Formula, Space group, System, Method, Remark, Result
Si(001)-(2×1):H surface (termination intact outside the sites involved), -, "band of the wag of BH2 bonded to Ge and Si (mixed with the Ge-B stretch of BH2 bonded to Ge and Si; bend of SiH bonded to B and two Si; the lower in wavenumber of 2 such; one mode per cell) at the reacting site after the step BH3(g) → BH2* + H* (at the two atoms of one dimer (bare Si and bare Ge)), lateral cell size 2.4 nm²", rev-vdW-DF2, the product may have lower forms, harmonic wavenumber 587 cm-1
rhombohedral lanthanum aluminate, "R-3c, no. 167", "nearest-neighbor Vac_La–N_O pair, charge +2, C1 symmetry, local vibrational mode: the 3rd highest of 3 found about its light atoms", PBEsol at r²SCAN's lattice, "its lab check passed, but had no case like this; the structure may be metastable in r2SCAN; further local modes may be missing", harmonic wavenumber 857 cm-1
HfSiO4, I41/amd, "interstitial H, charge -1, C2h symmetry, local vibrational mode: the highest of 2", HSE06 at r²SCAN's lattice, "rough, as the stretch pulls hard on its neighbours", harmonic wavenumber 2207 cm-1
hydroxylated α-Al2O3(0001) surface with 15.3 bridging OH groups per nm², -, "band of the bend of OH bonded to Mo (mixed with the Mo-O stretch of O bonded to Al and Mo; one mode per cell) at the reacting site after the step O-MoF5* + H2O → O-MoF4(OH)* + HF (earlier: MoF6 binds at O-H and loses F as HF), lateral cell size 1.4 nm²", r²SCAN+rVV10, such values missed their lab check in r2SCAN+rVV10; the product may have lower forms, harmonic wavenumber 811 cm-1
diamond-cubic germanium, -, "nearest-neighbor H_i–Si_Ge pair, at the measured lattice, charge -1, C3v symmetry, local vibrational mode: the highest of 3, mainly a stretch of Si-H", DFT (r2SCAN), "the cell may be too small; rough, as the stretch pulls hard on its neighbours", "harmonic wavenumber 1642 cm-1; harmonic wavenumber (64-site cell, one k-point) 1699 cm-1; harmonic wavenumber (D in place of the defect's H) 1175 cm-1; harmonic wavenumber (³⁰Si in place of ²⁸Si at the defect's Si) 1640 cm-1"
gaseous SiHBr, -, name: bromosilylene, ωB97X-D3(BJ), -, harmonic wavenumber (mode 1 of 3 in ascending order) 427 cm-1; harmonic wavenumber (mode 2 of 3 in ascending order) 803 cm-1; harmonic wavenumber (mode 3 of 3 in ascending order) 2078 cm-1
monoclinic HfO2, P21/c, "Si on Hf's site next to Ta on Hf's site, charge +1, C1 symmetry, local vibrational mode: the 2nd highest of 2, mainly a stretch of O-Si", DFT (r2SCAN), "its lab check passed, but had no case like this; may lie within the host's longitudinal optical band", harmonic wavenumber 865 cm-1; harmonic wavenumber (³⁰Si in place of ²⁸Si at the defect's Si) 858 cm-1; harmonic wavenumber (¹⁸O in place of ¹⁶O at an O 1.66 Å from the defect's Si) 838 cm-1
zinc-blende Si0.5Ge0.5, -, "nearest-neighbor O_i–H_i pair, an ordered alloy, charge -1, Cs symmetry, local vibrational mode: the 7th highest of 8, in a phonon gap", DFT (r2SCAN), "its lab check passed, but had no case like this", harmonic wavenumber 313 cm-1; harmonic wavenumber (¹⁸O in place of ¹⁶O at the defect's O) 308 cm-1; harmonic wavenumber (³⁰Si in place of ²⁸Si at a Si 1.60 Å from the defect's H) 309 cm-1
(10-10) face of AlN whose topmost Al atoms each carry one NH2 and whose topmost N atoms each carry one H, -, "band of the Mo-N stretch of NH bonded to Al and Mo (mixed with the Al-N stretch of NH bonded to Al and Mo; bend of NH bonded to Al and Mo; one mode per cell) at the reacting site after the step N-H* + MoO2Cl2 → N-MoO2Cl* + HCl, lateral cell size 0.9 nm²", rev-vdW-DF2, the product may have lower forms, harmonic wavenumber 790 cm-1
2H-WSe2, P63/mmc, "N on Se's site next to Ta on W's site, 2H polytype, at the measured lattice, charge -1, Cs symmetry, local vibrational mode: the 4th highest of 4, mostly of atoms other than the defect's N, in a phonon gap", DFT (r2SCAN), "its lab check passed, but had no case like this", harmonic wavenumber 162 cm-1
clean Si0.75Ge0.25(001)-2×1, -, "band of the bend of SiH bonded to Ge and two Si (2 modes per cell) at the reacting site after the step SiH4(g) → SiH3* + H* (at the two atoms of one dimer (bare Si and bare Si)), lateral cell size 2.4 nm²", DFT-PBEsol, the product may have lower forms, harmonic wavenumber (intensity-weighted mean) 580 cm-1
gaseous CH2I⁻, -, "singlet, anion of: iodomethyl radical", ωB97X-D3(BJ), -, harmonic wavenumber (mode 1 of 6 in ascending order) 383 cm-1; harmonic wavenumber (mode 2 of 6 in ascending order) 978 cm-1; harmonic wavenumber (mode 3 of 6 in ascending order) 980 cm-1; harmonic wavenumber (mode 4 of 6 in ascending order) 1391 cm-1; harmonic wavenumber (mode 5 of 6 in ascending order) 2934 cm-1; harmonic wavenumber (mode 6 of 6 in ascending order) 3000 cm-1
α-cristobalite SiO2(101) surface with 4.9 single silanol groups per nm², -, "band of the Si-O stretch of OH bonded to Si (mixed with the bend of OH bonded to Si; motion of the slab's own bonds; 4 modes per cell) at the reacting site before the step O-H* + SiH2I2 → O-SiH2I* + HI, lateral cell size 1.6 nm²", r²SCAN+rVV10, such values missed their lab check in r2SCAN+rVV10, harmonic wavenumber (intensity-weighted mean) 915 cm-1; harmonic wavenumber with D in place of H 868 cm-1
"hydroxylated MgO(111), with 13.1 bridging OH per nm²", -, "band of the Mg-O stretch of OH bonded to three Mg (2 modes per cell) at the reacting site after the step O-H* + MoO2Cl2 → O-MoO2Cl* + HCl, lateral cell size 0.9 nm²", rev-vdW-DF2, "such values missed their lab check in r2SCAN+rVV10; the product may have lower forms; less sure, as it couples to atoms that were held", harmonic wavenumber (intensity-weighted mean) 470 cm-1
gaseous HfF3⁻, -, "singlet, anion of: hafnium trifluoride", ωB97X-D3(BJ), -, harmonic wavenumber (mode 1 of 6 in ascending order) 85 cm-1; harmonic wavenumber (mode 2 of 6 in ascending order) 100 cm-1; harmonic wavenumber (mode 3 of 6 in ascending order) 101 cm-1; harmonic wavenumber (mode 4 of 6 in ascending order) 566 cm-1; harmonic wavenumber (mode 5 of 6 in ascending order) 567 cm-1; harmonic wavenumber (mode 6 of 6 in ascending order) 578 cm-1
gaseous MoO2F⁺, -, "singlet, cation of: fluorodioxomolybdenum", ωB97X-D3(BJ), -, harmonic wavenumber (mode 1 of 6 in ascending order) 224 cm-1; harmonic wavenumber (mode 2 of 6 in ascending order) 253 cm-1; harmonic wavenumber (mode 3 of 6 in ascending order) 415 cm-1; harmonic wavenumber (mode 4 of 6 in ascending order) 787 cm-1; harmonic wavenumber (mode 5 of 6 in ascending order) 1119 cm-1; harmonic wavenumber (mode 6 of 6 in ascending order) 1165 cm-1
cubic Y2O3, Ia-3, "interstitial H, charge +1, C1 symmetry, local vibrational mode: the 3rd highest of 3, a bend or wag of H across its bond to O", PBEsol at r²SCAN's lattice, -, harmonic wavenumber 860 cm-1
β-silicon nitride, -, "nearest-neighbor H_i–Mg_Si pair, charge -1, C1 symmetry, local vibrational mode: the highest of 3 found about its light atoms, mainly a stretch of N-H", DFT (r2SCAN), "further local modes may be missing; rough, as the stretch pulls hard on its neighbours", harmonic wavenumber 2942 cm-1; harmonic wavenumber (D in place of the defect's H) 2149 cm-1; harmonic wavenumber (¹⁵N in place of ¹⁴N at an N 1.04 Å from the defect's H) 2936 cm-1
gaseous B(CO)⁻, -, "triplet, anion of: carbonylboron", ωB97X-D3(BJ), -, harmonic wavenumber (mode 1 of 4 in ascending order) 359 cm-1; harmonic wavenumber (mode 2 of 4 in ascending order) 361 cm-1; harmonic wavenumber (mode 3 of 4 in ascending order) 992 cm-1; harmonic wavenumber (mode 4 of 4 in ascending order) 1886 cm-1
C (carbon), "Fd-3m, no. 227", "nearest-neighbor H_i–C_i pair, charge +1, Cs symmetry, local vibrational mode: the 2nd highest of 6 found about its light atoms", RPBE at r²SCAN's lattice, -, harmonic wavenumber 1852 cm-1
monoclinic ZrO2, P21/c, "C on O's site next to C on O's site, charge -2, at a 4-fold site of O and a 3-fold site of O, C1 symmetry, local vibrational mode: the only one, mainly a stretch of C-C", RPBE at r²SCAN's lattice, "its lab check passed, but had no case like this", harmonic wavenumber 989 cm-1
otherwise H-covered 4H-SiC(000-1) with bilayer steps, -, "band of the antisymmetric Si-H stretch of SiH3 bonded to Si (one mode per cell) at the reacting site after the step SiH4(g) → SiH3* + H* (at an atom of a step's edge and the lower terrace's nearest (bare Si and bare C); with very narrow terraces), lateral cell size 2.6 nm²", DFT-PBEsol, the product may have lower forms, harmonic wavenumber 2131 cm-1
gaseous V(O)H⁺, -, "doublet, cation of: hydridooxovanadium", ωB97X-D3(BJ), -, harmonic wavenumber (mode 1 of 3 in ascending order) 648 cm-1; harmonic wavenumber (mode 2 of 3 in ascending order) 1234 cm-1; harmonic wavenumber (mode 3 of 3 in ascending order) 1977 cm-1
gaseous GeBr2⁺, -, "doublet, cation of: dibromogermylene", ωB97X-D3(BJ), -, harmonic wavenumber (mode 1 of 3 in ascending order) 94 cm-1; harmonic wavenumber (mode 2 of 3 in ascending order) 303 cm-1; harmonic wavenumber (mode 3 of 3 in ascending order) 378 cm-1